* Hf2TiZrS8 [P2/m]: PBE+rVV10L hole mass (harmonic mean over directions) 0.553 m_e